DFT results

Task: estimate the SevenNet-l3i5 (machine-learned potential) result for HfCr2TiN2 (Pm).
Answer: bulk modulus 177 GPa